We ran DFT-r2SCAN on La4Rh3Ga16 [P4/mmm, tetragonal] and found that its DOS(EF) is 0.18 per eV per atom. We ran DFT-r2SCAN on TiNbGa2 [Amm2, orthorhombic] and found that its titanium 3d occupation number per atom is 2.8, its EF-referenced center of mass of the occupied Ti 3d partial DOS is -1.33 eV, its niobium 4d occupation number per atom is 4.4, its EF-referenced center of mass of the occupied Nb 4d partial DOS is -1.82 eV, its gallium 4s occupation number per atom is 1.0 and its EF-referenced center of mass of the occupied Ga 4s partial DOS is -6.98 eV. We ran r2SCAN+rVV10 on HoPSe4 [P-1, triclinic] and found that its atomic volume is 26.7 Å3/atom. We ran r2SCAN+rVV10 on BaAgPuSe3 [Cmcm, orthorhombic] and found that its size of the spin moment per plutonium atom with spin-orbit interaction included is 4.67 μ_B and its net spin magnetic moment including spin–orbit interaction is 4.86 μB per formula unit. When Cu2CdI4 [P-42m, tetragonal] is calculated with r2SCAN+rVV10, the energy separation between the two highest valence bands is 0.00 eV. We ran DFT-r2SCAN on Ba2Au3Zn2 [Cmcm] and found that its reflectivity at 450 nm is 52 %, its reflectivity at 550 nm is 55 %, its reflectivity at 633 nm is 60 % and its reflectivity at 650 nm is 62 %. When C20H10Cl2N2 [C2/c] is calculated with DFT-HSE06, the theoretical Eg^dir is 2.38 eV and the theoretical SOC-corrected band gap is 2.34 eV. When Sc2Hf2N3 [C2/m, monoclinic] is calculated with DFT-r2SCAN, the interband ε2 averaged over 800–2500 nm is 24. We ran DFT-r2SCAN on AcPt3Zn2 [P6/mmm, hexagonal] and found that its electric field gradient Vzz at Ac is 19.0 ×10²¹ V/m², its electric field gradient asymmetry η at the actinium nucleus is 0.00, its electric field gradient Vzz at Zn is -6.45 ×10²¹ V/m², its electric field gradient asymmetry η at the zinc nucleus is 0.00, its magnitude of the Zn quadrupole coupling constant is 19.0 MHz and its position of the highest-frequency peak in the zinc NQR spectrum is 5.71 MHz. We ran DFT-r2SCAN on CaYAgSe2S [Cmcm, orthorhombic] and found that its electric field gradient Vzz at Ag is 2.50 ×10²¹ V/m², its electric field gradient asymmetry η at the silver nucleus is 0.10, its electric field gradient Vzz at Ca is -1.35 ×10²¹ V/m², its electric field gradient asymmetry η at the calcium nucleus is 0.76, its magnitude of the Ca quadrupole coupling constant is 1.34 MHz and its position of the highest-frequency peak in the calcium NQR spectrum is 0.269 MHz. When Lu2Cu2O5 [Pna21, orthorhombic] is calculated with DFT-r2SCAN, the Bader volume averaged over Lu sites is 11.9 Å³, the Bader volume averaged over Cu sites is 11.0 Å³ and the Bader volume averaged over O sites is 13.3 Å³. When RbBiMnI6 [P312, trigonal] is calculated with r2SCAN+U+rVV10, the splitting between the top valence band and the next same-spin band is 0.00 eV.